DFT (r2SCAN) gives Sc2ZrPdCu2Al3 (space group Amm2) a number of electrons in occupied 3d states per Sc atom of 1.8, a barycentre of the filled part of the Sc 3d band referenced to the Fermi energy of -1.67 eV, a number of electrons in occupied 4d states per Zr atom of 3.2, a barycentre of the filled part of the Zr 4d band referenced to the Fermi energy of -1.72 eV, a number of electrons in occupied 4d states per Pd atom of 9.2 and a barycentre of the filled part of the Pd 4d band referenced to the Fermi energy of -4.05 eV.